Computed values

We ran GW (G₀W₀@r²SCAN) on tetragonal SnSrO₃ (start: r²SCAN) and found that its calculated band gap is 4.12 eV. Measurements on SnSrO3 (Pnma) find a band gap of 4.0 eV (approximate value). We ran DD-r²SCANH with spin-orbit coupling on Cd₂Mg₂Te₃Se (P4̄m2) and found that its calculated band gap is 2.29 eV. When Cs3TeF (Pm-3m) is calculated with HSE06 hybrid DFT, the calculated band gap is 3.16 eV. We ran r²SCAN+rVV10 on PtSiSb (Pbca) and found that its calculated band gap is 0.21 eV. When Cd₃PbAg₈Si₄Te₈Se₈ (C2) is calculated with G0W0 with spin-orbit coupling, the calculated band gap is 1.49 eV. We ran GW (G₀W₀@r²SCAN) on SnTi₇O₁₆ (P1) (start: r²SCAN) and found that its calculated band gap is 4.21 eV. We ran HSE06 hybrid DFT on NbTaO₅ (Pnma) and found that its calculated band gap is 3.94 eV. When W₁₆BiSr₇O₄₈ (P1) is calculated with r²SCAN+U, the calculated band gap is 1.48 eV.